Crystal	Space group	Functional	Result
scandium gold arsenide (ScAuAs₂)	P4/nmm	DFT-r2SCAN	3d-projected electron count per Sc site in the occupied bands 1.9; normalized first moment of the occupied Sc 3d projected density of states about E_F -2.29 eV; 5d-projected electron count per Au site in the occupied bands 9.7; normalized first moment of the occupied Au 5d projected density of states about E_F -4.52 eV; 4s-projected electron count per As site in the occupied bands 1.7; normalized first moment of the occupied As 4s projected density of states about E_F -10.86 eV
Ba3YTi2O9	P-3m1	DFT-r2SCAN	5p-projected electron count per Ba site in the occupied bands 5.9; normalized first moment of the occupied Ba 5p projected density of states about E_F -10.51 eV; 4d-projected electron count per Y site in the occupied bands 1.3; normalized first moment of the occupied Y 4d projected density of states about E_F -2.53 eV; 3d-projected electron count per Ti site in the occupied bands 2.0; normalized first moment of the occupied Ti 3d projected density of states about E_F -2.78 eV
intermetallic V₂FeGa	F4̄3m	DFT-r2SCAN	4p-projected electron count per Ga site in the occupied bands 2.8; normalized first moment of the occupied Ga 4p projected density of states about E_F -3.34 eV
Ag7PaSe6	R3	DFT-r2SCAN	4d-projected electron count per Ag site in the occupied bands 9.8; centre of gravity of the occupied Ag 4d states with respect to the top of the valence band -3.89 eV; 6d-projected electron count per Pa site in the occupied bands 2.8; 5f-projected electron count per Pa site in the occupied bands 1.7; centre of gravity of the occupied Pa 5f states with respect to the top of the valence band -1.00 eV; 4p-projected electron count per Se site in the occupied bands 4.6
intermetallic Ni₁₄ZnAl	Amm2	DFT-r2SCAN	3d-projected electron count per Ni site in the occupied bands 8.8; normalized first moment of the occupied Ni 3d projected density of states about E_F -2.22 eV; 3d-projected electron count per Zn site in the occupied bands 9.9; normalized first moment of the occupied Zn 3d projected density of states about E_F -7.73 eV; 3p-projected electron count per Al site in the occupied bands 2.8; normalized first moment of the occupied Al 3p projected density of states about E_F -4.57 eV
GdPuMn2As2O2	P4mm	DFT-r2SCAN	5d-projected electron count per Gd site in the occupied bands 1.4; normalized first moment of the occupied Gd 5d projected density of states about E_F -4.71 eV; 4f-projected electron count per Gd site in the occupied bands 7.1; normalized first moment of the occupied Gd 4f projected density of states about E_F -5.14 eV; 6d-projected electron count per Pu site in the occupied bands 1.5; normalized first moment of the occupied Pu 6d projected density of states about E_F -4.85 eV
Ta3CSb	Cmcm	DFT-r2SCAN	5d-projected electron count per Ta site in the occupied bands 4.1; normalized first moment of the occupied Ta 5d projected density of states about E_F -3.23 eV; 2p-projected electron count per C site in the occupied bands 3.3; normalized first moment of the occupied C 2p projected density of states about E_F -5.12 eV; 5s-projected electron count per Sb site in the occupied bands 1.5; normalized first moment of the occupied Sb 5s projected density of states about E_F -11.13 eV
C₁₄H₂₀Cl₄N₂O₄U	P1̄	r²SCAN+rVV10	5f-projected electron count per U site in the occupied bands 2.7; centre of gravity of the occupied U 5f states with respect to the top of the valence band -1.84 eV; 2p-projected electron count per C site in the occupied bands 2.8; centre of gravity of the occupied C 2p states with respect to the top of the valence band -5.00 eV; 2p-projected electron count per O site in the occupied bands 4.4; centre of gravity of the occupied O 2p states with respect to the top of the valence band -3.10 eV